Simulation summary

With r2SCAN, we obtain for ReSi (P213) a mean absorption of a small sphere in water from 700 to 1350 nm of 7.7 μm² per μm³ and a mean absorption of a small sphere in water from 400 to 700 nm of 9.9 μm² per μm³.
With r2SCAN+D4, we obtain for H2AsIO4 (P2/c) a field gradient Vzz at I of 216.69 10²¹ V/m², an asymmetry η of the gradient at I of 0.01 and a frequency of ¹²⁷I's highest NQR line of 1081.4 MHz.
With r2SCAN, we obtain for MgSrLi2Sb2 (P-3m1) a density of 4.24 g/cm³, an energy above competing phases of 38 meV/atom and a cohesive energy of 2.85 eV/atom.
Calculations on ZnSr2O2Br2 (I4/mmm) with r2SCAN+rVV10 yield a volume of 19.5 Å³/atom.